DFT results

A Te_I center (site 2 of 5) in Y6NiI10 (P-1, triclinic) (10% Te substitution) was studied in r²SCAN, where its net spin moment of the cell equals 1 μB and its largest spin moment on one atom equals 0.105 μB.
Ir substituting for Ti in ramsdellite TiO2 (Pnma) (1 in 8) was studied in r²SCAN+rVV10, where its net spin moment of the cell equals 1 μB and its largest spin moment on one atom equals 0.517 μB.
Within AM05, a V_Sc× center (6-fold site) in Sc3Al3N2O6 (C2/m, monoclinic) (cell size N_atoms = 28) (remark: doubtful: the moment doesn't fit the electron count, so bands are partly filled on this k-mesh) is found to have a net spin moment of the cell of 1.854 μB and a largest spin moment on one atom of 0.547 μB.
A Fe_Ca center in cubic CaSiO3 perovskite (Pm-3m, cubic) (substituted fraction x = 1/8) was studied in DD-r²SCANH, where its net spin moment of the cell equals 4 μB and its largest spin moment on one atom equals 3.767 μB.
A Cu_Be center in Be2Cl3I (Cm, monoclinic) (substituted fraction x = 1/12) was studied in r²SCAN+rVV10, where its net spin moment of the cell equals 1 μB and its largest spin moment on one atom equals 0.504 μB.
A Cd_Sb center in Sr2SbSnP (P-1, triclinic) (substituted fraction x = 1/6) was studied in PBEsol (remark: doubtful), where its net spin moment of the cell equals 0.330 μB.
A B_Si center in MgZnSiO4 (C2/m, monoclinic) (substituted fraction x = 1/4) was studied in r²SCAN, where its net spin moment of the cell equals 1 μB and its largest spin moment on one atom equals 0.274 μB.
An O_i× center in K3CrO8 (I-42m, tetragonal) (cell size N_atoms = 24) was studied in OFR2, where its net spin moment of the cell equals 2 μB and its largest spin moment on one atom equals 1.125 μB.
Within r²SCAN-L, Sn substituting for Ga in Ga2MnWO8 (Cmmm) (1 in 8) is found to have a net spin moment of the cell of 12.93 μB and a largest spin moment on one atom of 2.869 μB.
Within r²SCAN, a F_O center (3-fold site) in Mg2WO5 (Cmcm, orthorhombic) (substituted fraction x = 1/30) is found to have a net spin moment of the cell of 1 μB and a largest spin moment on one atom of 0.398 μB.
A V_Al× center (site 2 of 3) in Al3B2N5 (R3m, rhombohedral) (cell size N_atoms = 40) was studied in r²SCAN+rVV10, where its net spin moment of the cell equals 3 μB and its largest spin moment on one atom equals 0.657 μB.
Within r²SCAN, Mn substituting for Rh in CaAgRhH6 (F-43m) (1 in 4) is found to have a net spin moment of the cell of 2 μB.
A Zn_Mn center (4-fold site) in Mn5NiS8 (I-4m2, tetragonal) (substituted fraction x = 1/10) was studied in HISS, where its net spin moment of the cell equals 23 μB and its largest spin moment on one atom equals 4.052 μB.
An O_F center (3-fold site) in NiF4 (P-1, triclinic) (substituted fraction x = 1/28) was studied in rVV10 (remark: doubtful: it relaxed to a cell whose proportions differ from the given one's by over 8%), where its net spin moment of the cell equals 15 μB and its largest spin moment on one atom equals 1.751 μB.
Within HSE06, In substituting for Zn in ilmenite-type ZnSiO3 (R-3) (1 in 8) (remark: doubtful) is found to have a net spin moment of the cell of 0.000 μB and a largest spin moment on one atom of 0.000 μB.
Within r²SCANh, a neutral Sn vacancy in Cd2SnO4 (Pbam) (28-atom cell) is found to have a net spin moment of the cell of 4 μB and a largest spin moment on one atom of 0.749 μB.